[r²SCAN+rVV10] aluminum cluster (n = 6) on a bare TiN(100) substrate, most favorable stacked or standing-up configuration: shortest Al-Al distance within the cluster = 2.57 Å, shortest distance to a surface N atom = 1.95 Å, net Hirshfeld spin moment on the cluster = 0.0 μB, adhesion energy against the free cluster frozen in this shape (positive if bound) = 9.48 eV